{"compound": "Hf2PtNiSi2", "space_group": "R3m", "system": "(11-20) surface, 8.3 Å film", "method": "HSE12s", "theoretical band gap [eV]": 0.34}
{"compound": "orthorhombic MoRuAl4(100)", "space_group": "Cmmm, #65", "system": "t_film = 4.5 Å", "method": "vdW-DF-C09", "vacuum work function [eV]": 4.30}
{"compound": "rhombohedral InAlAsSb(11-20)", "space_group": "R3m, #160", "system": "t_film = 6.5 Å", "method": "HSE06", "nearest-neighbor distance averaged over all atoms [Å]": 2.605, "extent of the slab's atomic coordinates along the surface normal [Å]": 5.265, "minimum interatomic distance [Å]": 2.456}
{"compound": "Hf3Se2", "system": "two-dimensional (2D) nanosheet", "method": "WC", "vacuum work function [eV]": 3.87}